Calculated properties

At the r2SCAN+rVV10 level, the (11-20) surface of IrRhNi2Al4 (R-3m) (10.4 Å film) shows an E_vac − EF of 4.99 eV. According to r²SCAN, a (110)-oriented slab of HfZr₂Ag (about 9 Å thick, with Nb for the outermost Zr) has an E_vac − EF of 3.85 eV. According to optPBE-vdW, a sheet of LuHCl (R-3m) (1 layer) (remark: doubtful) has an E_vac − EF of 3.35 eV. According to HSE, a (001)-oriented slab of Ni₅GeAs₂ (about 11 Å thick (on the ordered crystal's own axes), with Sb for the outermost As) has an E_vac − EF of 4.84 eV. At the mTASK level, a (001)-oriented slab of Pd₃AuSn (about 9 Å thick (on the ordered crystal's own axes), with Sb for the outermost Sn) shows an E_vac − EF of 4.41 eV. According to HSE, a (001)-oriented surface of orthorhombic Ir₂RhAl₈ (Immm) (5.7 Å film) has an E_vac − EF of 4.72 eV. According to GGA-PBEsol, a (100)-oriented surface of tetragonal Ag₂Cu₅ (I4/mmm) (6.9 Å film) has an E_vac − EF of 4.36 eV. At the GGA-PBEsol level, the (100) surface of NbWMo3 (I4mm) (11.1 Å film) shows an E_vac − EF of 4.05 eV. According to DFT-LDA, a (001)-oriented surface of monoclinic Ti₆CoCu₅ (C2/m) (6.3 Å film) (remark: doubtful) has an E_vac − EF of 3.84 eV. At the DFT-LDA level, a (112̄0)-oriented surface of trigonal Ti₃VC₂Sb₂ (P3m1) (6.4 Å film) shows an E_vac − EF of 4.27 eV. According to GGA-PBEsol, the (110) surface of YSc4 (I4/mmm) (4.7 Å film) has an E_vac − EF of 2.87 eV. According to r²SCAN, a (112̄0)-oriented surface of rhombohedral Y₃C₂ (R3̄m) (5.4 Å film) has an E_vac − EF of 2.85 eV.